Computed values

Q: What does SevenNet-0 (machine-learned potential) give for ordered Sn$_{0.25}$Ge$_{0.25}$Si$_{0.5}$O$_2$ (space group #5) ([100] axis strained by +1.6%, remaining dimensions unchanged)?
A: The elastic strain energy is 0.462 meV atom⁻¹ and the applied uniaxial stress (σ > 0 for tension) is 0.547 GPa.

Task: estimate the rev-vdW-DF2 result for PbGe$_2$SnTe$_5$ (space group #156) (-1% biaxial strain parallel to (0001)).
Answer: elastic strain energy 1.005 meV atom⁻¹ and average in-plane stress (tensile positive) -0.522 GPa

Task: estimate the EAM (force field) result for TaWMo$_2$ (space group #10) (+2% biaxial strain in (001), no Poisson relaxation).
Answer: elastic strain energy 23.18 meV atom⁻¹ and average in-plane stress (tensile positive) 10.89 GPa

Task: estimate the MACE-MPA-0 (machine-learned potential) result for tetragonal TaRu (+2% biaxial strain in (001), no Poisson relaxation).
Answer: elastic strain energy 19.91 meV atom⁻¹ and average in-plane stress (tensile positive) 9.304 GPa

Task: estimate the MACE-MPA-0 (machine-learned potential) result for ordered ThNBr$_{0.5}$Cl$_{0.5}$ (space group #11) (+1.5% biaxial strain parallel to (001)).
Answer: elastic strain energy 3.706 meV atom⁻¹ and average in-plane stress (tensile positive) 1.835 GPa

Q: What does TPSS give for rock-salt ytterbium(II) selenide (+2% biaxial strain parallel to (001)) (remark: 4f levels left out)?
A: The elastic strain energy is 8.517 meV atom⁻¹ and the average in-plane stress (tensile positive) is 2.499 GPa.

Q: What does rigid-ion Morse (force field) give for ZrSi$_2$O$_6$ (space group #21) (+1.5% biaxial strain parallel to (010))?
A: The elastic strain energy is 2.789 meV atom⁻¹ and the average in-plane stress (tensile positive) is 1.677 GPa.

Q: What does PET-OMAD-S (machine-learned potential) give for Sr2NbTiO6 (space group P4/mmm) (-1.5% biaxial strain in the (110) plane)?
A: The elastic strain energy is 6.096 meV atom⁻¹ and the average in-plane stress (tensile positive) is -5.343 GPa.

Q: What does PET-MAD-S 1.6 (machine-learned potential) give for Ta$_3$Ru$_2$ (space group #123) (-1% biaxial strain parallel to (100))?
A: The elastic strain energy is 1.665 meV atom⁻¹ and the average in-plane stress (tensile positive) is -1.719 GPa.

Task: estimate the MACE-MPA-0 (machine-learned potential) result for delafossite-type copper tantalum nitride (+1.2% biaxial strain parallel to (0001)).
Answer: elastic strain energy 4.856 meV atom⁻¹ and average in-plane stress (tensile positive) 4.990 GPa

Q: What does PET-OMAD-S (machine-learned potential) give for B$_3$NP$_2$ (space group #44) (+3% biaxial strain in (100), no Poisson relaxation)?
A: The elastic strain energy is 28.56 meV atom⁻¹ and the average in-plane stress (tensile positive) is 15.13 GPa.

Q: What does rigid-ion Morse (force field) give for ordered Ba$_{0.5}$Sr$_{0.5}$ZrO$_3$ (space group #38) (+2% biaxial strain parallel to (001)) (remark: doubtful)?
A: The elastic strain energy is 11.64 meV atom⁻¹ and the average in-plane stress (tensile positive) is 6.186 GPa.